DFT results

With DFT (r2SCAN), we obtain for a neutral carbon-on-nitrogen antisite (site 3 of 3) in Zr6CN3 (space group R3) (30-site supercell, all Δμ = 0 relative to the elemental phases) a formation energy of 2.05 eV.